| Formula | Symmetry | Theory | Remark | Energy of formation [eV/atom] |
|---|---|---|---|---|
| ordered InAl0.5Ga0.5S3 | R3, #146 | MACE-MPA-0 (machine-learned potential) | - | -0.61 |
| Fe2AuGa | P4/mmm | revPBE | - | 0.04 |
| Pt3NiSi4 | Pm, #6 | AM05 | doubtful: it includes the strain energy of another functional's geometry | -0.70 |
| ordered Hf0.25Zr0.5Ti0.25S2 | Amm2, #38 | GGA-PBEsol | - | -1.43 |
| ordered Mg0.5Zn0.5Se | P3m1, #156 | r²SCAN | - | -1.14 |
| Mg6ZnSe7 | R-3m, #166 | GGA-PBEsol | doubtful: it includes the strain energy of another functional's geometry | -1.13 |
| Ta3CS2 | Amm2 | r2SCAN+rVV10 | doubtful: it includes the strain energy of another functional's geometry | -0.50 |
| In5BN6 | Pmm2, #25 | optB88-vdW | doubtful: it includes the strain energy of another functional's geometry | -0.15 |